Simulation summary

## Hg6SeSTe4 (space group Cm)
r2SCAN results
mixing energy relative to Hg3SeTe2 and Hg3STe2 in the Cm structure: 0.456 meV/atom